First-principles data

- LiCuS (lithium copper sulfide) (No. 63): BLYP (remark: doubtful: it includes the strain energy of another functional's geometry) E_form -0.78 eV atom⁻¹
- AuNi2InSb (gold nickel indium antimonide) (No. 156): r2SCAN E_form -0.16 eV atom⁻¹